DFT results

crystal, system, theory, remark, result
amorphous phase of InGaZnO4 (270 K/ps quench), "O atom (bonded to 1 In, 1 Ga and 2 Zn at 1.89 to 2.31 Å), quenched structure 7, no defects", r²SCAN with semicore states, such values missed their lab check; a learned potential made the glass, electric quadrupole coupling constant C_Q of the O-17 nucleus -1.60 MHz
amorphous Ga-Zn-O with Ga:Zn = 1:5, "O atom (bonded to 4 Zn at 1.95 to 2.08 Å), quenched structure 2, no defects", LAK on r²SCAN geometries, "such values missed their lab check; a learned potential made the glass; the sign means little, as η is near 1", electric quadrupole coupling constant C_Q of the O-17 nucleus 2.64 MHz
amorphous phase of In-Ga-Zn-O with 2:2:1 cation stoichiometry, "O atom (bonded to 3 Ga at 1.85 to 1.99 Å) (the lower in coupling of 2 such), quenched structure 7, no defects", r2SCAN, such values missed their lab check; a learned potential made the glass, electric quadrupole coupling constant C_Q of the O-17 nucleus 4.27 MHz; quadrupolar asymmetry parameter ηQ 0.36
amorphous phase of In-Ga-Zn-O with 2:1:2 cation stoichiometry, "O atom (bonded to 1 In, 1 Ga and 2 Zn; 2.73 Å from the defect) at an O vacancy holding one H (charge -1; as H on metal; the missing O was bonded to 2 In, 1 Ga and 1 Zn; nearest metals Zn at 1.9 Å, In at 2.0 Å, In at 2.5 Å, Ga at 2.6 Å and Zn at 3.2 Å)", HSE06 on r²SCAN geometries, "such values missed their lab check; a learned potential made the glass; metals trap two of the electrons, and in HSE06 such forms are almost never as stable as charge +1", electric quadrupole coupling constant C_Q of the O-17 nucleus -1.69 MHz